Ce2HfO6 [P-3m1] by PBEsol => unit cell dimension a 3.754 Å, unit cell dimension c 9.085 Å, theoretical density 8.305 g/cm3, average nearest-neighbor distance 2.238 Å
Ru<sub>5</sub>Mo<sub>3</sub> [P4/mmm, no. 123] by HSEsol (remark: doubtful) => electronic density of states near the Fermi level (within about 0.2 eV) 0.442 states/eV per atom
WSn3S2Se6 [P2/m] by rev-vdW-DF2 => volume per atom 24 Å^3/atom
PbCd<sub>3</sub>S<sub>4</sub> [Pm, no. 6], +2.25% biaxial strain in (001), no Poisson relaxation by TM (remark: doubtful: it relaxed to a cell whose proportions differ from the given one's by over 8%) => hole conductivity effective mass (directional harmonic mean) 0.923 m_e, energy difference ΔE with respect to the unstrained lattice 8.043 meV/atom, mean in-plane stress (negative in compression) 2.360 GPa
Cr3Si-type Nb<sub>3</sub>Si, uniaxial [001] strain of +2.4% by LDA => electronic density of states near the Fermi level (within about 0.2 eV) 1.221 states/eV per atom
Pb4STe3 [R-3m], -1.5% biaxial strain in the (0001) plane by GW (G0W0@r2SCAN) => calculated bandgap 0.7 eV
CaCu<sub>6</sub>As<sub>2</sub> [P4/mmm, no. 123] by PBEsol => electronic density of states near the Fermi level (within about 0.2 eV) 0.313 states/eV per atom
Si6H18F2N2Pd [C2/m] by r2SCANh => calculated bandgap 3.6 eV